Computed values

detailed balance with unit sticking on r2SCAN+rVV10//rev-vdW-DF2 predicts that CH3(ads) on CoAl(110) with Al/Co termination (remark: the same calculation in rev-vdW-DF2 missed its lab check on binding energies; the slab's lower magnetic state isn't used) has a log10 k_des (s⁻¹) at 200 °C of -7.3, a log10 k_des (s⁻¹) at 300 °C of -3.2 and a log10 k_des (s⁻¹) at 400 °C of -0.3.

detailed balance with unit sticking on r2SCAN+rVV10//rev-vdW-DF2 gives ZrCl4 adsorbed on Si-terminated ZrSi2(021) (axes c < a < b) (remark: the same calculation in rev-vdW-DF2 missed its lab check on binding energies) a log10 k_des (s⁻¹) at 200 °C of 1.0, a log10 k_des (s⁻¹) at 300 °C of 3.8 and a log10 k_des (s⁻¹) at 400 °C of 5.8.

detailed balance with unit sticking on optB88-vdW//rev-vdW-DF2 gives SiBr2 adsorbed on Si-terminated tetragonal MoSi2(112) (remark: the same calculation in rev-vdW-DF2 missed its lab check on binding energies) a log10 k_des (s⁻¹) at 200 °C of -5.2, a log10 k_des (s⁻¹) at 300 °C of -1.3 and a log10 k_des (s⁻¹) at 400 °C of 1.4.

detailed balance with unit sticking on RPBE//rev-vdW-DF2 gives AlH2(CH3)(ads) on IrAl(110) with Al/Ir termination (remark: the same calculation in rev-vdW-DF2 missed its lab check on binding energies; a bond is so stretched that an adsorbate may be little more than its pieces) a log10 k_des (s⁻¹) at 200 °C of -17.4, a log10 k_des (s⁻¹) at 300 °C of -11.5 and a log10 k_des (s⁻¹) at 400 °C of -7.4.

detailed balance with unit sticking on RPBE//rev-vdW-DF2 gives MoI3_ads on molybdenum (110) (remark: the same calculation in rev-vdW-DF2 missed its lab check on binding energies; a bond is so stretched that an adsorbate may be little more than its pieces; some starts fell apart, so it may be short-lived) a log10 k_des (s⁻¹) at 200 °C of -33.7, a log10 k_des (s⁻¹) at 300 °C of -24.6 and a log10 k_des (s⁻¹) at 400 °C of -18.2.

detailed balance with unit sticking on rev-vdW-DF2 predicts that Al(CH3)2Cl adsorbed on Ru(0001) (remark: this method missed its lab check on binding energies; some starts fell apart, so it may be short-lived) has a log10 k_des (s⁻¹) at 200 °C of -1.3, a log10 k_des (s⁻¹) at 300 °C of 2.1 and a log10 k_des (s⁻¹) at 400 °C of 4.4.

detailed balance with unit sticking on optB88-vdW//rev-vdW-DF2 gives C2H2(ads) on NiSi(111) with Ni/Si termination (remark: the same calculation in rev-vdW-DF2 missed its lab check on binding energies) a log10 k_des (s⁻¹) at 200 °C of -10.8, a log10 k_des (s⁻¹) at 300 °C of -5.9 and a log10 k_des (s⁻¹) at 400 °C of -2.5.

detailed balance with unit sticking on rev-vdW-DF2 gives CH2CHCHCO adsorbed on Ir(211) (remark: this method missed its lab check on binding energies) a log10 k_des (s⁻¹) at 200 °C of -18.6, a log10 k_des (s⁻¹) at 300 °C of -12.1 and a log10 k_des (s⁻¹) at 400 °C of -7.6.